First-principles data

Formula  Symmetry  Case  Theory  Result
Sr2Mg2SiGe  No. 11  -  r2SCAN  volume 26 Å³ per atom
HfPt2S6  No. 162  -  r2SCAN+D3(BJ)  elastic constant C13 17.09 GPa; elastic constant C33 30.69 GPa; elastic constant C44 3.65 GPa; Poisson's ratio (Hill average) 0.326
VFe2Ni3  No. 123  +2.4% (001) biaxial strain, out-of-plane dimension fixed  PBEsol+DMFT  largest lasting moment of a d shell in the paramagnet 2.289 μB; largest instantaneous moment of a d shell 2.622 μB
Zr2VAg  No. 123  -  PBEsol  formation energy 0.0 eV per atom